{"formula": "Ni-site Co at the (110) twin boundary in NiSi (MnP structure type)", "case": "most stable site, one solute atom per 0.68 nm²", "xc": "DFT (r2SCAN)", "shortest Co–Si interatomic distance involving the solute [angstrom]": 2.26, "shortest Co–Ni interatomic distance involving the solute [angstrom]": 2.62, "net atomic charge of the Co solute (Bader) [e]": -0.67, "Voronoi cell volume of the Co solute [Å3]": 10.9}